Computed values

Within r²SCAN, an O atom (bonded to 3 Ga; 2.98 Å from the defect) at interstitial H (charge -1; as H on metal; nearest metals Zn at 1.6 Å, Zn at 1.7 Å, Zn at 2.9 Å, Ga at 3.0 Å and Zn at 3.2 Å) in a-Ga-Zn-O (cation ratio Ga:Zn = 1:2) (remark: not checked against measurements; a learned potential made the glass; usually not the lowest form at this charge; without the cell's charged background, about 0.2 eV higher per unit of positive charge; with the core hole its sign may differ) is found to have an O 1s binding energy shift without final-state effects, relative to the O average in the defect-free film of 0.07 eV and an initial-state O 1s core-level binding energy shift relative to the same atom in the defect-free structure of 0.10 eV.

The 13 non-hydroxyl O atoms (those within 4 Å of the defect) at interstitial H (charge +1; as a hydroxyl; nearest metals Zn at 2.3 Å, Ga at 2.4 Å, Zn at 2.7 Å, In at 2.8 Å and Ga at 2.9 Å) in amorphous 3:1:2 indium-gallium-zinc oxide was studied in r²SCAN (remark: not checked against measurements; a learned potential made the glass; without the cell's charged background, about 0.2 eV higher per unit of positive charge), where its mean initial-state O 1s core-level shift (CLS) in binding energy vs. the same atoms without the defect equals 0.13 eV.

polar orthorhombic (Pca21) ZrO2 with In on 6.25% of the cation sites and Nb on 6.25% of the cation sites (stress-free, one quasi-random Zr28In2Nb2O64 cell) was studied in r²SCAN+rVV10 (remark: not checked against measurements), where its ⟨ε∞⟩ equals 5.12.

CH₃C(CH)N on Ni(111) was studied in r²SCAN+rVV10//rev-vdW-DF2 (remark: the same calculation in rev-vdW-DF2 missed its lab check), where its energy of formation from CH₄(g), NH₃(g) and H₂(g) equals 3.25 eV.

Within r²SCAN+rVV10, N incorporated on the S sublattice in 2H-WS₂ (P6₃/mmc) is found to have a net atomic charge of N from Bader analysis, defect charge state 0 of -1.25 e and a net atomic charge of N from Bader analysis, defect charge state -1 of -1.29 e.

Within r²SCAN+rVV10, VCp2 adsorbed on hydroxylated α-Al2O3(0001), with 15.3 bridging OH per nm² (coverage 0.73 per nm², intact) is found to have a shortest nonbonded distance from V of the adsorbed species to H of the substrate surface of 3.08 Å.

Within optB88-vdW//r²SCAN+rVV10, the reaction [C2H3O2]* + Hf(NMe2)4 → NMe2* + [C2H3O2]Hf(NMe2)3 (Hf(NMe2)4 = tetrakis(dimethylamido)hafnium) at a full inhibitor layer of acetic acid (bound by AcOH + NH2* → C2H3O2* + NH3; 4.3 per nm²), less one molecule per cell, on amorphous Si₃N₄, surface groups: 4.3 NH₂/nm² + 4.3 NH/nm² (simulation cell cross-section 1.16 nm²) (remark: not checked against measurements; its edge-sharing tetrahedra may be unusually reactive; one patch of a glass that a learned potential made; the slab has a lower form) is found to have a reaction energy from the separated reactants to the adsorbed products of -1.91 eV.

Within ωB97M-V/SMD//B3LYP-D4, the Si(NH₂)₂F-NHSiH₃ + H₃PO₄ reaction in water (Si–N bond breaking, silicon nitride cluster model) (plus 6 explicit H2O, etchant conc. 1 M, proceeding associatively) (remark: this method missed its lab check; the change with temperature is unreliable; probably overstates the barrier, as another protonated group would leave first; ωB97M-V's Si-N barriers are far below those from measured etch rates) is found to have an overall free-energy barrier ΔG‡ (80 °C, largest climb from the reactants or any earlier minimum) of 31.5 kJ/mol, a log10 of the reaction rate per bond in 1/s from the Eyring equation at 80 °C with 1 M etchant of 8.2, an overall free-energy barrier ΔG‡ (160 °C, largest climb from the reactants or any earlier minimum) of 31.1 kJ/mol and a log10 of the reaction rate per bond in 1/s from the Eyring equation at 160 °C with 1 M etchant of 9.2.

Within HSE06 ΔSCF on r²SCAN+rVV10 geometries, a C atom (in C3H9Si; bonded to 3 H and Si; one of 3 alike) of reacted SiMe3(NHSiMe3) (split into C3H9Si (on Si) and C3H10NSi (on Si)) on clean Si(100)-p(2×2) with buckled dimers (adsorbed at an areal density of 0.85/nm²) (remark: not checked against measurements; other products may be lower) is found to have a core-level C 1s binding-energy shift (relative to C bonded to 3 H and Si in gaseous SiMe3(NHSiMe3)) of -0.48 eV.

Within r²SCAN, an O atom (bonded to 2 In and 1 Zn; 3.21 Å from the defect) at an O vacancy (charge +2; the missing O was bonded to 2 In and 1 Ga; nearest metals Ga at 2.1 Å, In at 2.4 Å, In at 2.8 Å, Ga at 3.5 Å and In at 3.8 Å) in amorphous InGaZnO4 (cooled at 270 K/ps) (remark: not checked against measurements; a learned potential made the glass; includes a lasting rearrangement of the glass; without the cell's charged background, about 0.2 eV higher per unit of positive charge; with the core hole its sign may differ) is found to have an O 1s binding energy shift without final-state effects, relative to the O average in the defect-free film of 0.01 eV and an initial-state O 1s core-level binding energy shift relative to the same atom in the defect-free structure of 0.39 eV.

A Hf atom (bonded to 7 O at 2.03 to 2.25 Å; 2.1 Å into the amorphous HfO2 from the interface) in a stack of a-La₂O₃/a-HfO₂ stack was studied in PBEsol ΔSCF on HSE06 geometries (remark: atoms' shifts narrowly missed their lab check; one small model of the interface; the frozen core made Hf's shifts 21% too large in test molecules), where its Hf 4f core-level shift with respect to the mean binding energy in the a-HfO₂ interior equals 0.21 eV, its Hf 4f XPS shift (initial-state part, referenced to the average peak position inside the amorphous HfO₂ film) equals 0.26 eV and its final-state contribution to the Hf 4f core-level shift relative to the mean line inside the amorphous HfO₂ equals -0.05 eV.

Within B2GP-PLYP-D3(BJ)//ωB97X-D3(BJ), the gas-phase dissociation MoCl3(NMe2) → MoCl3 + NMe2 (remark: not checked against measurements) is found to have a bond dissociation energy at 0 K of 3.08 eV.

The reaction Si-O + HCl → Si-Cl + H-O of one molecule with one Si-O bond in porous carbon-doped oxide (SiCOH) with a methyl-to-silicon ratio of 2:3 (Si₂₇C₁₈O₄₅H₅₄ supercell) (average of 3 typical bonds) was studied in r²SCAN on r²SCAN+rVV10 geometries (remark: the same calculation in r2SCAN+rVV10 missed its lab check on reaction energies; the glass is a bond-switching model), where its energy of the product minus that of the free molecule plus the empty glass equals 0.65 eV.

Within r²SCAN+rVV10//PBE0-D3(BJ), the gas-phase reaction AlH2(Me-amd) → AlH + HMe-amd (HMe-amd: N,N'-dimethylacetamidine, Me-amd: N,N'-dimethylacetamidinate) (remark: the same calculation in ωB97M-V missed its lab check on main-group barriers; the saddle lies below the separated products; a bond opens before this saddle, over an unknown barrier) is found to have a transition-state enthalpy relative to reactants at 298 K, one step of 252.0 kJ/mol.

Within r²SCAN+rVV10//PBE0-D3(BJ), the gas-phase reaction CHF3 → CF2 + HF (remark: the same calculation in ωB97M-V missed its lab check on main-group barriers) is found to have a transition-state enthalpy relative to reactants at 298 K, one step of 278.2 kJ/mol.

Within optB88-vdW//rev-vdW-DF2, the reaction cyclo[CH(SiH)CHCHCHCH]* → (Cp)* + SiH* on Sc/Si-terminated ScSi(010) (axes c < a < b) (remark: the same calculation in rev-vdW-DF2 missed its lab check; the program warned about an electronic state; the saddle has no imaginary mode on a rigid slab) is found to have an ETS − EIS, with the adsorbed reactant as initial state of 0.27 eV.

the reaction cyclo[CH2CH2CH2CHCH2CH2CHCH]* → cod* + H* on Si-terminated IrSi(011) (axes b < a < c) (cod: 1,5-cyclooctadiene) was studied in RPBE//rev-vdW-DF2 (remark: not checked against measurements), where its reaction energy for separately adsorbed reactants and products equals 0.63 eV.

Pt on C's site in C (Fd-3m) was studied in HSE, where its ZPL position for electron capture by a center of charge +1 equals 2.86 eV, its lattice relaxation energy for electron capture by the +1 charge state equals 0.30 eV, its ⟨ħω⟩ (e⁻ capture, initial q = +1) equals 86 meV, its classical ΔEb for nonradiative electron capture at charge +1 equals 5.43 eV, its vertical emission energy for radiative electron capture by the +1 state equals 2.56 eV and its spectral width of the emission at T = 300 K (e⁻ capture, initial q = +1) equals 0.39 eV.

MoF(ads) → Mo(ads) + F(ads) on C-covered Mo(110) (8.9 C atoms/nm²) (cell cross-section 1.12 nm^2) was studied in harmonic transition-state theory on r²SCAN+rVV10//rev-vdW-DF2 (remark: the same calculation in rev-vdW-DF2 missed its lab check on clean surfaces' barriers; the surface itself rearranges; the layer rearranges into a lower form than its reference; the layer has a lower arrangement that the search missed; the barrier may be too high, as the path starts above the reactants' lowest state; the layer rearranges into a higher form than its reference, and a lower one may exist; may include a further rebuilding of the surface; the barrier may be too low, as DFT didn't follow the whole path), where its log10 of the reverse rate constant in s⁻¹ at 300 °C, per site at unit coverages equals 1.0.

The reaction Zr(NMe2)4 → Zr(NMe2)3* + NMe2* (Zr(NMe2)4 = tetrakis(dimethylamido)zirconium) at a full inhibitor layer of (dimethylamino)trimethylsilane (bound by SiMe3(NMe2) + H* → SiC3H9* + C2H7N; 3.0 per nm²), less one molecule per cell, on hydroxylated monoclinic ZrO₂(-111) facet bearing 4.5 bridging OH groups per square nanometer (surface cell area 1.33 nm², p = 10 Pa) was studied in transition-state theory on optB88-vdW//r²SCAN+rVV10 (remark: not checked against measurements; from a constrained structure, not a true saddle; other bonds change too; the product can fall back, so it assumes a further step that takes 1 s; with estimated vibrations), where its log10 of the site-normalized net reaction rate in s⁻¹ at 150 °C, with competing channels neglected equals -4.5, its log10 of the site-normalized net reaction rate in s⁻¹ at 250 °C, with competing channels neglected equals -5.9 and its log10 of the site-normalized net reaction rate in s⁻¹ at 350 °C, with competing channels neglected equals -8.3.

Within ωB97M-V without VV10//ωB97X-D3(BJ), gaseous ZnS (name: zinc monosulfide) is found to have a total dipole moment of 5.65 D.

the reactant complex of the gas-phase protolysis MoO2Br2 + HN(CH3)2 → MoO2(N(CH3)2)Br + HBr (multiplicity: singlet) was studied in ωB97M-V//ωB97X-D3(BJ) (remark: not checked against measurements), where its enthalpy minus the summed enthalpies of the isolated reactants, all at 298 K equals -90.2 kJ/mol.

the reaction Ti(N(CH3)2)2Cl2* + Al(N(CH3)2)2* → Al(N(CH3)2)2Cl* + Ti(N(CH3)2)2Cl* on Al-terminated Al3Ti(110) was studied in r²SCAN+rVV10//rev-vdW-DF2 (remark: the same calculation in rev-vdW-DF2 missed its lab check; may include the slab's own magnetism), where its reaction barrier referenced to the separately adsorbed reactants equals 0.88 eV.

ScB₁₂ (Fm-3m) was studied in rev-vdW-DF2, where its minimum B-B distance equals 1.685 Å and its shortest boron-scandium distance equals 2.747 Å.